When a surface In atom (bonded to 5 O, and to Cl of the adsorbate; 1.7 Å below the adsorbate-free surface's top heavy atom; one of 2 alike) beside reacted SiMe3Cl (split into C3H9Si (on O) and Cl (on In)) on hydroxylated (111) surface of bixbyite-type In2O3 with a bridging OH coverage of 3.4 nm⁻² (adsorption density 0.56 nm⁻²) is calculated with PBEsol ΔSCF on r²SCAN+rVV10 geometries (remark: its lab check passed, but had no case like this; other products may be lower), the core-level In 3d5/2 binding-energy shift (relative to the substrate's own line) is 0.39 eV.